First-principles data

Ga-Zn-O in the amorphous phase (Ga:Zn at. ratio 5:1), Ga atom (bonded to 5 O; 3.16 Å from the defect) at interstitial H (charge -1; as H on metal; nearest metals Ga at 1.6 Å, Ga at 2.7 Å, Ga at 3.2 Å, Ga at 3.2 Å and Zn at 3.4 Å) / r2SCAN meta-GGA (remark: such values missed their lab check; a learned potential made the glass; usually not the lowest form at this charge; includes a lasting rearrangement of the glass) / ⁷¹Ga NMR quadrupolar coupling parameter C_Q: -15.5 MHz / EFG tensor asymmetry: 0.78
In-Ga-O in the amorphous phase (In:Ga at. ratio 1:5), Ga atom (bonded to 5 O; to 4 O without the defect; 3.07 Å from the defect) at interstitial H (charge +1; as a hydroxyl; nearest metals Ga at 2.4 Å, Ga at 2.5 Å, Ga at 2.6 Å, Ga at 2.8 Å and Ga at 3.1 Å) / HSE06 on r2SCAN geometries (remark: such values missed their lab check; a learned potential made the glass; includes a lasting rearrangement of the glass) / ⁷¹Ga NMR quadrupolar coupling parameter C_Q: -11.4 MHz